DFT results

Within r2SCAN, AuCu3Li4 [P4/mmm, #123] is found to have a mean atomic volume of 13.2 Å³ per atom.

Within HSE06, AlInO2 [I4mm] (-2% uniaxial strain along [110]) is found to have a computed minimum direct band gap of 3.700 eV.

Ga3In2As4Sb [Cm, #8] was studied in HSE06, where its mean atomic volume equals 26.2 Å³ per atom.

Within r2SCAN, Au3TaS4 [P-43m, #215] (remark: without LO-TO splitting) is found to have a highest optical phonon frequency at Γ of 382 1/cm.

Within GW (G0W0@r2SCAN), Al8C2S7O [Cm, #8] is found to have a computed bandgap of 3.58 eV.

Within PBEsol, MgSnBr6 [R-3, #148] is found to have a heat of formation of -1.04 eV/atom.

In experiments on ZrO2 (phase not stated), the band gap is 5.6 eV (nominal reported gap). zirconium(IV) oxide [C2/m, #12] was studied in HSE06, where its computed bandgap equals 6.03 eV.

Within r2SCAN, Ta2Cr3Mn [R-3m] is found to have a frequency of the lowest Γ-point optical mode (negative values denote imaginary frequencies) of 143.3 1/cm.

Within HSE06, Pb3Sn3S2Se4 [P-3m1, #164] (remark: doubtful: it includes the strain energy of another functional's geometry) is found to have a heat of formation of -0.48 eV/atom.

Within LDA, V2NiPd5 [I4/mmm] is found to have an average DOS within approximately ±0.2 eV of the Fermi level of 1.196 states/eV per atom, a spin polarisation of the electronic states near the Fermi level of 92.04 % and a largest atomic spin magnetic moment of 1.185 μ_B.

Within RS-DDH+SOC, Hf3Pt2SSe9 [P3m1] (+1% uniaxial strain along [1-100]) is found to have a computed minimum direct band gap of 1.346 eV.

Within HSE06, MgHgZn2S4 [P-4m2, #115] is found to have a computed bandgap of 2.36 eV.

beta-gallium monoselenide [P6_3/mmc, #194] (uniaxial [1-100] strain of +0.75%) was studied in rVV10, where its frequency of the lowest Γ-point optical mode (negative values denote imaginary frequencies) equals 17.38 1/cm.

Sr2IrPtC2 [Pmmm, #47] was studied in MACE-MPA-0 (machine-learned potential), where its mean atomic volume equals 20.6 Å³ per atom.

Within HSE06, MgIrAgAl [F-43m, #216] is found to have an average DOS within approximately ±0.2 eV of the Fermi level of 0.296 states/eV per atom, a ⟨v_F⟩ of 10.08 10⁵ m/s, a G_VRH of 46.28 GPa, a Young's modulus (Voigt–Reuss–Hill average) of 125.0 GPa, an elastic constant C11 of 168.9 GPa and an elastic constant C12 of 125.2 GPa.

VMnAl2 [F-43m, #216] (uniaxial [110] strain of -3%) was studied in PBEsol, where its mean atomic volume equals 12.5 Å³ per atom.

Within LDA, Ag3In3Te5Se [Cm, #8] is found to have an average DOS within approximately ±0.4 eV of the Fermi level of 0.464 states/eV per atom and an enthalpy of mixing ΔH_mix from the R-3m end members AgInSe2 and AgInTe2 of 7.409 meV/atom.

Within Stillinger-Weber (force field), ordered HgS0.8Se0.2 [R3m, #160] is found to have a mean atomic volume of 25.7 Å³ per atom.

Within HSE06, Sc2CoGa [P4/mmm, #123] is found to have an average DOS within approximately ±0.4 eV of the Fermi level of 0.346 states/eV per atom, a spin polarisation of the electronic states near the Fermi level of 16.49 % and a largest atomic spin magnetic moment of 1.777 μ_B.

Cu2ZrP2 [P-3m1, #164] was studied in PBEsol, where its average DOS within approximately ±0.2 eV of the Fermi level equals 0.146 states/eV per atom.

Cu3SeS [R3] was studied in r2SCAN+SOC, where its average DOS within approximately ±0.4 eV of the Fermi level equals 0.698 states/eV per atom and its enthalpy of mixing ΔH_mix from the R32 end members Cu3S2 and Cu3Se2 equals 4.700 meV/atom.

BeHgMg2Te4 [R3m, #160] was studied in PBEsol, where its electron band mass equals 0.10 m_0.

Within PBEsol, Sr4Mg2BiAsSb2 [Pm, #6] is found to have an aggregate shear-wave velocity V_S of 1.755 km/s and a Debye temperature (elastic) of 184.1 K.

V2Ru3Zn [P4/mmm, #123] (uniaxial [001] strain of -0.8%) was studied in HSE06 (remark: doubtful: the k-mesh, or the interpolation on it, may be too coarse), where its average DOS within approximately ±0.2 eV of the Fermi level equals 0.362 states/eV per atom.